DFT results

[r2SCAN+rVV10] EuBi3O4Cl3 (I4mm): density of states at the Fermi level with spin-orbit coupling = 0.48 per eV per atom
[r2SCAN] La2RhAg (P2_1/m): DOS at the Fermi level = 0.71 per eV per atom